r2SCAN+rVV10 on rev-vdW-DF2 geometries predicts that an ordered monolayer of the phosphonic acid C6H7O3P (R-PO(OH)2 → RPO3* + H2, R = phenyl) on pristine Cu(111) (surface density 5.21 molecules per nm², 2 in each cell) (remark: this kind of calculation missed its lab check; such changes were mostly too negative; includes a rearrangement of the surface; without spin, though the layer may be magnetic) has a work function shift ΔΦ on coating of -0.90 eV.